DFT results

[HSE06 on r²SCAN geometries] amorphous In-Zn-O with In:Zn = 1:3, Zn atom (neighbours O at 1.95, 1.95, 2.00 and 2.10 Å; nearest metal Zn at 2.86 Å; 2.65 Å from the defect) at an O vacancy (charge +2; the missing O was bonded to 2 In and 1 Zn; nearest metals In at 2.4 Å, In at 2.4 Å, Zn at 2.7 Å, Zn at 3.0 Å and Zn at 3.4 Å) (remark: such values missed their lab check; a learned potential made the glass): quadrupole coupling C_Q of ⁶⁷Zn = 19.8 MHz, field-gradient asymmetry η = 0.86
[ωB97X-D3(BJ)] first-order saddle point on the gas-phase protolysis pathway from W(NH₂)₂Cl₄ + NH₃ to W(NH₂)₃Cl₃ + HCl, singlet path, step 2 of 2: magnitude of the imaginary frequency = 557 cm-1, total Hirshfeld charge on the first reactant's atoms = -0.12 e
[r2SCAN] amorphous In-Zn-O with In:Zn = 2:1, O atom (bonded to 3 In; to 3 In and 1 Zn without the defect; 2.75 Å from the defect) at an O vacancy (charge 0; the missing O was bonded to 3 In; nearest metals In at 1.7 Å, In at 2.3 Å, In at 2.5 Å, In at 3.0 Å and In at 3.2 Å) (remark: such values missed their lab check; a learned potential made the glass; the structure isn't a minimum in HSE06): quadrupole coupling C_Q of ¹⁷O = 4.19 MHz, field-gradient asymmetry η = 0.68
[rev-vdW-DF2] decomposition of adsorbed CH₂NH to adsorbed CH₂ and adsorbed NH on Co/Si-terminated CoSi₂(110) (remark: not checked against measurements): reaction energy (each species adsorbed separately) = -0.76 eV
[r²SCAN+rVV10 on rev-vdW-DF2 geometries] bare hexagonal La2O3(0001), ordered monolayer of the thiol C6H6S (R-SH → RS* + H*, R = phenyl, H* on a surface anion), 3.74 molecules per nm², 2 per cell (remark: not checked against measurements; includes a rearrangement of the surface): reaction energy per molecule (from the uncoated surface and the gas, negative if favourable) = -1.97 eV
[PBEsol (partly with r²SCAN force constants) + T-matrix] B1 MgO, Ag incorporated on the Mg sublattice, charge -1 (remark: not checked against measurements; the defect's scattering is probably a little low; a charged defect's resonance can depend on the cell's size): lowest resonant phonon-scattering frequency (sharp or broad, from the scattering phase shifts) = 3.1 THz
[HSE06] HfZrO4 in Pc, Zn on Hf's site, polar orthorhombic phase, Hf and Zr in alternate (001) planes, charge -1, spin 1/2, about C1 symmetry, nucleus: O with 1 Hf at 2.00 Å, 1 Zr at 2.09 Å and 1 Zn at 2.16 Å, 2.68 Å from the atom with the most spin (remark: this charge is never the stable one; the sign means little, as η is near 1): quadrupole coupling eQVzz/h of ¹⁷O = -1.26 MHz, field-gradient asymmetry η = 0.91
[rev-vdW-DF2] bare Ir(111), band of the Hf-Cl stretch of Cl bonded to Hf and Ir (one mode per cell) at the reacting site after the step HfCl4 → HfCl3* + Cl*, 1.0 nm² cell (remark: not checked against measurements; the product may have lower forms): infrared intensity (per cell, field normal to the surface) = 0.6 km/mol
[r²SCAN+rVV10] As dangling-bond centre with one As, one Ga and one In neighbour near the interface of Al₂O₃ and As-terminated In₀.₅Ga₀.₅As(001), 1.3 Å into the In0.5Ga0.5As from interface 1, the upper As-terminated (001) face of In0.5Ga0.5As against Al2O3, total charge 0, reaction: among the atoms of As-H + HCl, a step that breaks As-H and As-H and forms H-H (remark: one path at one site in one model; not checked against measurements): energy of the initial state relative to the neutral passivated site alone and HCl in the gas = -1.14 eV, energy of the final state relative to the neutral passivated site alone and HCl in the gas = -0.38 eV
[HSE06 on r²SCAN geometries] amorphous In-Zn-O with In:Zn = 1:2, In atom (bonded to 5 O at 2.12 to 2.34 Å), defect-free, quenched sample 7 (remark: such values missed their lab check, which had only other elements; a learned potential made the glass): quadrupole coupling C_Q of ¹¹⁵In = 253 MHz
[TASK] Ga interstitial near the amorphous Al₂O₃/amorphous InGa₃Zn₂O₈ interface, 2.3 Å into the amorphous InGa3Zn2O8 from interface 1, bonded to 4 O at charge +3 (remark: one site in one model; shallow levels aren't counted; includes a wider rearrangement of the stack): stable charge across the gap of amorphous InGa3Zn2O8 = 3 e
[r²SCAN+rVV10] one Pb atom on free-standing monolayer 1H-WSe2 with two neighbouring Se vacancies in the upper face, where it lands from above, in a periodic sheet of 79 atoms: highest filled level relative to the vacuum (on the atom's side) = -4.87 eV, lowest empty level relative to the vacuum (on the atom's side) = -4.38 eV